DFT results

MgSnBr₆ (magnesium tin bromide) (space group P312); HSE06; volume: 29 Å³ per atom
Pd-Au-Bi compound Pd₂AuBi₄ (space group R-3m); MACE-MPA-0 (machine-learned potential); volume: 26 Å³ per atom
Tl₄MnSnF₁₂ (thallium manganese tin fluoride) (space group R-3m), -0.5% biaxial strain in the (0001) plane; MACE-MPA-0 (machine-learned potential); volume: 20 Å³ per atom
C₆H₆FNO (space group P2₁); HSE06+D3(BJ); volume: 11 Å³ per atom